First-principles data

r²SCAN run on K2Cd2SnSb (P4mm, tetragonal) finished: electrical resistivity at 300 K = 30.3 uOhm cm